DFT-HSE06 run on Ta2Nb6AsP7 in Amm2, W substituting for Nb (site 4 of 4), 1 in 12 finished: calculated HOMO-LUMO energy gap ΔE_HL = 0.000 eV
vdW-DF3-opt2 run on Sn6GeSi9 in Cm, P substituting for Si (site 8 of 9), 1 in 27 finished: calculated HOMO-LUMO energy gap ΔE_HL = 0.000 eV
DFT (LDA) run on indium gallium arsenide In5Ga2As7 in No. 1 (remark: doubtful: the k-points may have missed a band edge, or a crossing of bands) finished: calculated HOMO-LUMO energy gap ΔE_HL = 0.061 eV
BEEF-vdW run on Ti4InN3 in P63/mmc finished: calculated HOMO-LUMO energy gap ΔE_HL = 0.000 eV